Crystal	Space group	Theory	Calculated bandgap [eV]
Ge2BiGa3S8	C222	PBE	0.00